Compound; Space group; Functional; Result
Ac2AgNiO6; P2_1/c; r2SCAN+U; "mean Bader basin volume V_Bader of Ag 11.9 Å3; mean Bader basin volume V_Bader of Ni 7.3 Å3; mean Bader basin volume V_Bader of Ac 20.3 Å3; mean Bader basin volume V_Bader of O 11.8 Å3"
Ba2As3; P2_1/c; r2SCAN+rVV10; "mean Bader basin volume V_Bader of Ba 28.2 Å3; mean Bader basin volume V_Bader of As 32.5 Å3"
FePd2Pt9; P4/mmm; r2SCAN; "mean Bader basin volume V_Bader of Fe 9.3 Å3; mean Bader basin volume V_Bader of Pd 13.6 Å3; mean Bader basin volume V_Bader of Pt 16.0 Å3"
Gd2W4O15; P-1; r2SCAN; "mean Bader basin volume V_Bader of Gd 14.5 Å3; mean Bader basin volume V_Bader of W 10.7 Å3; mean Bader basin volume V_Bader of O 15.8 Å3"
W3Co20B6; Fm-3m; r2SCAN; "mean Bader basin volume V_Bader of W 13.6 Å3; mean Bader basin volume V_Bader of Co 10.0 Å3; mean Bader basin volume V_Bader of B 7.3 Å3"
Y2GeI2; R-3m; r2SCAN+rVV10; "mean Bader basin volume V_Bader of Y 16.4 Å3; mean Bader basin volume V_Bader of Ge 36.0 Å3; mean Bader basin volume V_Bader of I 46.6 Å3"
Pt3Zn8; C2/m; r2SCAN; "mean Bader basin volume V_Bader of Pt 20.1 Å3; mean Bader basin volume V_Bader of Zn 11.7 Å3"
Ba6BiPo2I3; C2/m; r2SCAN+rVV10; "mean Bader basin volume V_Bader of Ba 31.5 Å3; mean Bader basin volume V_Bader of Bi 60.9 Å3; mean Bader basin volume V_Bader of Po 58.7 Å3; mean Bader basin volume V_Bader of I 54.3 Å3"
Y3MgAlS7; P63; r2SCAN; "mean Bader basin volume V_Bader of Y 14.7 Å3; mean Bader basin volume V_Bader of Mg 5.2 Å3; mean Bader basin volume V_Bader of Al 4.9 Å3; mean Bader basin volume V_Bader of S 28.1 Å3"
Ce3Pt4; R-3; r2SCAN; "mean Bader basin volume V_Bader of Ce 19.0 Å3; mean Bader basin volume V_Bader of Pt 24.6 Å3"
Ca2RhSnO6; P2_1/c; r2SCAN; "mean Bader basin volume V_Bader of Ca 11.3 Å3; mean Bader basin volume V_Bader of Rh 10.9 Å3; mean Bader basin volume V_Bader of Sn 9.8 Å3; mean Bader basin volume V_Bader of O 12.6 Å3"
CsAg2AtCl2; P2_1/m; r2SCAN+rVV10; "mean Bader basin volume V_Bader of Cs 38.0 Å3; mean Bader basin volume V_Bader of Ag 20.6 Å3; mean Bader basin volume V_Bader of At 48.0 Å3; mean Bader basin volume V_Bader of Cl 31.6 Å3"